AgHg2AlTe4 (I-42m) | HSE06 | calculated band-gap energy: 1.0 eV
manganese iridium silicide (MnIrSi) (Pnma) | r²SCAN | ΔH<sub>f</sub>: -0.7 eV per atom
lanthanum platinum antimonide (LaPtSb) (F-43m) | r²SCAN | modulus of elasticity in shear: 28 GPa | Young's modulus: 75 GPa
Cs3AuPb4 (Pmmn) | r²SCAN | volume: 46 Å³ per atom